Simulation summary

Ir2PtZn4 in Cmmm
functional: DFT-PBEsol
remark: without LO-TO splitting
highest zone-center phonon: 258 cm⁻¹

Y3RuZn2 in P4/mmm
functional: TPSS
formation energy: -0.36 eV per atom

RbPtO6I in P312, +1.6% biaxial strain in the (11-20) plane
functional: DFT-r2SCAN
energy relative to the unstrained cell: 2.500 meV/atom
mean in-plane stress, positive in tension: 1.491 GPa

rhombohedral HfGe₃Si₂N₈ in R3m, No. 160
functional: DFT-PBEsol
elastic Debye temperature: 655.5 K

tetragonal ZrIr₂Ga in P4/mmm, No. 123
functional: DFT-PBEsol
remark: without LO-TO splitting
highest zone-center phonon: 224 cm⁻¹

orthorhombic CaGa₂Se₂Te₂ in Cccm, No. 66
functional: HISS
remark: without LO-TO splitting
highest zone-center phonon: 282 cm⁻¹

tetragonal BaMoO₄ (barium molybdate) in I4₁/amd, No. 141
functional: DFT-r2SCAN
calculated smallest direct gap: 4.395 eV
observed: BaMoO4 (scheelite, I41/a): optical gap 4.47 eV (powder, ball-milled 30 min at 850 rpm, crystallite size 27 nm, UV-Vis absorption)

orthorhombic CaMgS₂ in Cmcm, No. 63
functional: PET-MAD-S 1.6 (machine-learned potential)
remark: without LO-TO splitting
highest zone-center phonon: 383 cm⁻¹